{"compound": "Sc2MoO6", "space_group": "P4_2/mnm, tetragonal", "method": "harmonic phonons in HSE06 (as a correction to r²SCAN's)", "highest zone-centre mode wavenumber from HSE06 neglecting LO/TO splitting [cm-1]": 857, "frequency of the most unstable phonon mode in HSE06 (negative, or 0 if all modes are stable) [cm-1]": -38, "lowest HSE06 optical phonon frequency at Γ (negative if imaginary) [cm-1]": -29, "lowest phonon frequency at cell-doubling wavevectors (HSE06, negative if imaginary) [cm-1]": -38, "highest HSE06 phonon frequency [cm-1]": 857}